First-principles data

a freestanding ZrO2 membrane with (001) faces and 6 cation layers, derived from the antipolar orthorhombic Pbca polymorph (indexed on a 10.1 × 5.3 × 5.1 Å cell, bare, doped with 2 N for O and 1 O vacancy per 53 Å² cell, dopants in the second cation layer) was studied in r²SCAN+rVV10 (remark: this method missed its lab check; includes a lasting rearrangement of the host; includes a move of the O vacancy to the surface; the doped film is only metastable with the dopants in the middle; includes a rearrangement of a face with the dopants in the middle), where its segregation energy relative to the middle of the film (negative if favorable) equals -0.373 eV per N.